Calculated properties

With DFT-r2SCAN, we obtain for a neutral O vacancy (site 4 of 4) in Gd2Si2O7 (P21/c) (44-atom cell, from the pure elements) a defect formation energy of 6.31 eV.